- stannite Cu2CdSnS4 (I-42m): r²SCAN shear modulus (Hill average) 25.48 GPa, Young's modulus (Hill average) 68.40 GPa, elastic constant C11 93.29 GPa, elastic constant C12 64.41 GPa, elastic constant C13 61.12 GPa